Task: estimate the r2SCAN result for an Au dopant on a Mo site (Au(Mo)) in molybdenum diphosphide (MoP2) in Cmc21 (1 out of 12).
Answer: substitutional energy 4.06 eV

Task: estimate the PBEsol result for the Al3PAs2 (100) surface in I-4m2 (film thickness 6.0 Å).
Answer: surface energy 0.92 J m-2

Q: What does MACE-MPA-0 (machine-learned potential) give for RhPt2Cu2Ni3 in C2/m?
A: The formation enthalpy is -0.05 eV atom⁻¹.

Task: estimate the PBEsol result for a Si dopant on an Al site (Si(Al)) (site 6 of 6) in ordered AlAs0.875Sb0.125 in Pmm2 (1 out of 16) (remark: doubtful).
Answer: substitutional energy 1.51 eV

Task: estimate the LDA result for TiV3 in Fm-3m.
Answer: near-Fermi-level density of states (DOS, window half-width ≈ 0.4 eV) 1.835 states/eV per atom

Q: What does r2SCAN give for a neutral Mg vacancy (V(Mg)) in MgPt2Ga in I4/mmm (32-atom simulation cell, with respect to the elemental phases)?
A: The E_form is 1.60 eV.

Q: What does r2SCAN give for Ba5TaNb3O15 in P3m1 (remark: doubtful)?
A: The hole effective mass (harmonic mean over directions) is 1.613 mₑ.

Task: estimate the r2SCAN result for a (001) film of Y5GeTe4 (about 9 Å thick).
Answer: near-Fermi-level density of states (DOS, window half-width ≈ 0.2 eV) 0.434 states/eV per atom

Task: estimate the HSE06 result for a two-dimensional (2D) nanosheet of AlB2N3.
Answer: lattice parameter along the a axis 4.667 Å and thickness d from the bottommost to the topmost atom 0.000 Å

Task: estimate the HISS result for the CaIn3Bi2 (001) surface in C2/c (film thickness 13.2 Å) (remark: doubtful: it includes the strain energy of another functional's geometry).
Answer: surface energy 0.39 J m-2

Q: What does r2SCAN give for a neutral O vacancy (V(O)) (4-fold site) in lanthanum ytterbium oxide (LaYbO3) in Pnma (40-atom simulation cell, with respect to the elemental phases) (remark: doubtful: it includes the strain energy of another functional's geometry)?
A: The E_form is 8.75 eV.

Task: estimate the PBEsol result for the NbVSi (001) surface in Pnma (film thickness 15.7 Å).
Answer: near-Fermi-level density of states (DOS, window half-width ≈ 0.2 eV) 0.589 states/eV per atom

Q: What does HSE06 give for an I dopant on a Se site (I(Se)) in Fr3TeSe in P3 (1 out of 6) (remark: doubtful: a missing or small moment may come from starting with too little spin, or none)?
A: The computed energy gap between occupied and unoccupied states is 0.000 eV.

Q: What does r²SCAN+rVV10 give for a La dopant on a Sr site (La(Sr)) in BaSrMnO4 in I4mm (1 out of 4) (remark: doubtful: it includes the strain energy of another functional's geometry)?
A: The substitutional energy is -2.05 eV.

Q: What does mBEEF give for YRh2GaSi in P4/nmm?
A: The near-Fermi-level density of states (DOS, window half-width ≈ 0.4 eV) is 0.535 states/eV per atom.

Q: What does EAM (force field) give for Co4Pt3 in I4/mmm?
A: The lowest zone-center optical phonon frequency (negative if imaginary) is 57.52 cm⁻¹.